Calculated properties

MgZnO2 [Pmc21], Cu on Mg's site, an ordered alloy
functional: r2SCAN with HSE06 band edges
remark: less sure for a partly filled d or f shell; the host's gap may be too narrow; this method missed its lab check
(0/+) thermodynamic transition level above the valence band edge: 1.29 eV
(0/+) thermodynamic transition level below the conduction band edge: 2.57 eV
(−/0) thermodynamic transition level above the valence band edge: 3.29 eV
(−/0) thermodynamic transition level below the conduction band edge: 0.58 eV

Ge, As-P pair (AsGe–PGe), total magnetic moment 1 μB for q = +1 and 0 μB for q = 0, metastable configuration at q = 0
functional: r2SCAN
remark: the pair isn't bound at some charges; from an extrapolated curve; such values missed their lab check
relaxation energy in charge state 0, from the equilibrium geometry of charge state +1: 0.07 eV
SHR in charge state 0, from the geometry of charge state +1: 5.8

InGaZnO4 (amorphous, low density, 5.24 g/cm³), In atom (with a share of the trapped electrons; neighbours O at 2.12, 2.12, 2.16 and 2.50 Å; nearest metal Zn at 2.69 Å; 1.7 Å from the defect) at an O vacancy with one H 2.5 Å away (charge -1; as H on metal; the missing O was bonded to 2 In and 2 Zn; the metals nearest to the vacant site are In at 1.7 Å, Zn at 1.8 Å, In at 2.1 Å, Zn at 2.3 Å and Ga at 3.4 Å)
functional: HSE06 ΔSCF on r2SCAN geometries
remark: not checked against measurements; a learned potential made the glass; it may ionize in a larger cell; metals trap two of the electrons, and in HSE06 such forms are almost never as stable as charge +1; without the cell's charged background, about 0.2 eV higher per unit of positive charge
XPS chemical shift ΔEb of the In 3d level relative to its mean in the defect-free film: -0.83 eV

amorphous In-Ga mixed oxide with a molar In-to-Ga ratio of 2:1, In atom (neighbours O at 2.12, 2.18, 2.19, 2.24 and 2.37 Å; H at 1.79 Å; nearest metal In at 3.20 Å; 1.79 Å from the defect) at an O vacancy holding one H (charge -1; as H on metal; the missing O was bonded to 2 In and 1 Ga; nearest metals Ga at 1.6 Å, In at 1.9 Å, In at 2.4 Å, In at 3.1 Å and Ga at 3.1 Å)
functional: r2SCAN
remark: such values missed their lab check, which had only other elements; a learned potential made the glass; metals trap two of the electrons, and in HSE06 such forms are almost never as stable as charge +1
C_Q (e²qQ/h) of ¹¹⁵In: -242 MHz
quadrupolar asymmetry: 0.42